- RhSiAsP [No. 4]: r2SCAN meta-GGA shear modulus 90 GPa, Young's modulus 224 GPa
- trirutile LiTaWO6: r2SCAN meta-GGA shear modulus 72 GPa, Young's modulus 180 GPa
- Sc6GeTe5 [No. 12]: r2SCAN meta-GGA shear modulus 38 GPa, Young's modulus 95 GPa
- BaBe2As2 [No. 164]: r2SCAN+rVV10 shear modulus 41 GPa, Young's modulus 103 GPa